gaseous GeMe3(SiCl3)⁺ (doublet, cation of: trimethyl(trichlorosilyl)germane) was studied in ωB97X-D3(BJ), where its energy of zero-point vibrations equals 3.173 eV.

A Zn atom (neighbours O at 1.95, 1.97 and 2.04 Å; nearest metal Zn at 2.82 Å; 1.81 Å from the defect) with the most spin in its sphere at an O vacancy (charge +1; the missing O was bonded to 2 In and 2 Zn; nearest metals Zn at 1.8 Å, Zn at 1.9 Å, In at 2.2 Å, In at 2.6 Å and Ga at 3.3 Å) in amorphous In-Ga-Zn-O (In:Ga:Zn = 2:1:2) was studied in r2SCAN (remark: a learned potential made the glass; it may ionize in a larger cell; this form is never the stable one in HSE06), where its s-like net spin within the atom's PAW radius equals 0.050 electrons, its atomic p spin population (PAW sphere) equals 0.045 electrons and its d-orbital spin population in the atom's PAW sphere equals 0.008 electrons.

the gas-phase dissociative ionization e⁻ + Mo(C4H6)(CO)4 → Mo(C4H6)(CO)3⁺ + CO + 2 e⁻ (ligand: butadiene) was studied in ωB97M-V//ωB97X-D3(BJ) (remark: not checked against measurements; far from the other functionals), where its thermochemical onset at 0 K equals 8.45 eV.

Within PBEsol on HSE06 geometries, an interstitial titanium atom in baddeleyite-type hafnium dioxide (charge -1, spin 1/2, about C1 symmetry, nucleus: Hf with 7 O at 2.10 to 2.28 Å and 1 Ti at 2.58 Å, 2.58 Å from the atom with the most spin) (remark: hardly checked against measurements for such a metal; the orbital term is left out, and may be large; the isotropic part lacks core polarization) is found to have an A_iso(¹⁷⁷Hf) of 67.0 MHz and a ¹⁷⁷Hf anisotropic hyperfine parameter b (A∥ = a + 2b) of 10.6 MHz.

nitrogen substituting for oxygen in amorphous InGaZnO₄ with a low density of 5.53 g/cm³ (where the host O had one 1.98 Å bond to Zn and three bonds to In of 2.15, 2.40 and 2.40 Å) was studied in r2SCAN (remark: a learned potential made the glass; not checked against measurements, and a related check on crystals missed; the RPA puts such levels lower in energy; one site in one model), where its (−/+) level's depth below the conduction band minimum equals 0.27 eV.

Within r2SCAN-D4/SMD//B3LYP-D4 with 12 explicit outer waters, the aqueous half-reaction [MoOF4(H2O)]⁻ + e⁻ ⇌ [MoF4(OH)2]²⁻ (remark: the method's mean absolute error on like measurements is 0.30 V) is found to have a standard half-cell reduction potential versus SHE of -0.90 V.

Within transition-state theory on optB88-vdW//r2SCAN+rVV10 (no better than guessing on published processes), the initial uptake of tricarbonyl(trimethylenemethane)ruthenium after the inhibitor acetylacetone (enol) (100 Pa; a layer with a one-molecule gap in each cell wherever it stays) on clean C54 TiSi₂(001) versus amorphous SiO₂ with 4.1 OH groups per nm² (precursor pressure at the surface 10 Pa) (remark: r2SCAN+rVV10 missed its lab check on sticking probabilities; first steps on ideal surfaces, not a film's selectivity; one patch of a glass that a learned potential made; the limits are for a further step that takes 1 s or no time; the reference surface relaxed to a lower form; the slab has a lower form; this approach missed its lab check on selectivity; uptake on TiSi2(001) is rough) is found to have a lower bound on log10 of the TiSi₂(001):SiO₂ uptake-rate ratio at 250 °C of 4.5, a lower bound on log10 of the TiSi₂(001):SiO₂ uptake-rate ratio at 350 °C of 1.9, an upper bound on log10(r_TiSi₂(001)/r_SiO₂) at 250 °C of 6.7 and an upper bound on log10(r_TiSi₂(001)/r_SiO₂) at 350 °C of 8.7.

Within PBEsol ΔSCF on r2SCAN+rVV10 geometries, an F atom (bonded to Si of the surface) of reacted NF3 (split into N (on Si and Ti), F (on Si) and 2 × F (on Ti)) on clean C54-TiSi₂(001) (adsorbate coverage of 0.64 per nm²) (remark: its lab check passed, but had no case like this; the thin slab distorts; the surface is metastable, as it has a lower form; other products may be lower) is found to have a F 1s core-electron binding energy (CEBE) from EF on a scale anchored to one measured line of 685.43 eV.

the first intermediate in the H₂SO₄-assisted hydrolysis of the Si-N bond of the silicon nitride cluster model SiF₃-N(SiH₃)₂ in aqueous solution (3 further explicit waters, etchant at 1 mol/L, its parts already together, associative path; at this point: adduct) was studied in ωB97M-V/SMD//B3LYP-D4, where its Wiberg bond order between the central Si and the leaving N equals 0.74, its q_IAO(central Si) equals 1.95 e, its IAO charge q(N) of the leaving atom equals -1.33 e and its Wiberg bond order of the new Si–O bond equals 0.60.

tBuSH adsorbed on bare Cu(111) (molecular adsorbate, areal density 1.14 nm⁻²) was studied in r2SCAN+rVV10, where its shortest bond length between an S atom of the adsorbate and an Cu atom of the surface equals 2.30 Å and its largest S-C bond length change upon adsorption equals 0.034 Å.

Within r2SCAN+rVV10//rev-vdW-DF2, the reaction C2H4* → 2 CH2* on Si-terminated hexagonal MoSi2(10-11) (remark: the same calculation in rev-vdW-DF2 missed its lab check; a much lower path may exist) is found to have a transition-state energy relative to the adsorbed reactant of 1.62 eV and a transition-state energy relative to the gas-phase reactant of -0.07 eV.

Within r2SCAN+rVV10, the reaction TiCl4 → TiCl3* + Cl* at a full inhibitor layer of bis(dimethylamino)dimethylsilane (bound by SiMe2(NMe2)2 → SiC6H17N2* + ½ H2; 1.9 per nm²) on bare (0001) face of ruthenium (1.57 nm² of surface per supercell) (remark: the inhibitors move aside, over an unknown barrier) is found to have a dTS(Ti–Cl), reacting atoms of 2.98 Å and a dTS(Cl–Ru), reacting atoms of 2.82 Å.

CH₃C(CH)N(a) → CH₃C(C)N(a) + H(a) on the Mo(321) facet was studied in harmonic transition-state theory on r2SCAN+rVV10//rev-vdW-DF2 (remark: the same calculation in rev-vdW-DF2 missed its lab check on barriers), where its lg(k_fwd/s⁻¹) at 200 °C equals 6.3, its lg(k_fwd/s⁻¹) at 300 °C equals 7.5, its lg(k_fwd/s⁻¹) at 400 °C equals 8.3 and its log10(k_rev/s⁻¹) at 300 °C, per site at unit coverages equals 3.3.

gaseous Cu(acac)(PF3) (name: (acetylacetonato)(trifluorophosphine)copper) was studied in binary-encounter-Bethe (BEB) theory on Hartree-Fock orbitals with an ωB97M-V threshold (remark: not checked against measurements; Hartree-Fock's electronic state may differ from DFT's), where its total electron ionization cross section at 10 eV equals 0.307 Å², its total electron ionization cross section at 12 eV equals 0.754 Å², its total electron ionization cross section at 15 eV equals 1.73 Å², its total electron ionization cross section at 20 eV equals 4.65 Å², its total electron ionization cross section at 30 eV equals 10.6 Å² and its total electron ionization cross section at 50 eV equals 17.0 Å².

the gas-phase dissociation ZrMeF⁺ → ZrMe⁺ + F was studied in ωB97M-V//ωB97X-D3(BJ) (remark: not checked against measurements), where its E_diss at 0 K equals 6.27 eV.

the gas-phase reaction Ir(iPr-amd)(CO)2 + H2 → IrH(CO)2 + HiPr-amd (iPr-amd: N,N'-diisopropylacetamidinato) was studied in r2SCAN-D4//PBE0-D3(BJ) (remark: not checked against measurements), where its ΔrH(298 K) equals 184.7 kJ/mol.